Computed values

When the (112) surface plane of Pd3S (palladium sulfide) (space group Cmcm) is calculated with RPBE, the adsorption energy of whole O2 in RPBE is -0.56 eV.